* In2GaAl2P5 in Cm: MACE-MPA-0 (machine-learned potential) ΘD (elastic) 377.3 K
* InGa3N3As in Cm: PET-OMat-S (machine-learned potential) ΘD (elastic) 389.9 K
* thortveitite-type yttrium disilicate: PBEsol ΘD (elastic) 544.6 K
* Ga4AsPSb2 in Pm: PET-MAD-S 1.6 (machine-learned potential) ΘD (elastic) 303.3 K
* AuIn3 in P4/mmm: PBE ΘD (elastic) 90.80 K
* face-centered cubic palladium: PBE ΘD (elastic) 264.7 K; vs measured: Debye temperature 283 K (fcc, 0 K, calorimetric)
* Be3ZnS3Se in R3m: PBEsol ΘD (elastic) 500.3 K
* Ba2Ca3As2O2 in I4/mmm: PBEsol ΘD (elastic) 294.7 K